amorphous HfO2 surface bearing 6.7 OH groups per nm², reaction O-H* + Hf(OiPr)4 → O-Hf(OiPr)3* + iPrOH (Hf(OiPr)4 = tetraisopropoxohafnium) at a full inhibitor layer of aniline (bound by aniline + OH* → C6H6N* + H2O; 4.2 per nm²), less one molecule per cell,, surface cell area 1.19 nm²
functional: optB88-vdW//r2SCAN+rVV10
remark: not checked against measurements; a surface atom is drawn up, over an unknown barrier; one patch of a glass that a learned potential made
energy change of reaction from isolated reactants to adsorbed products: -0.99 eV
ΔE, separated reactants → separated products: -0.11 eV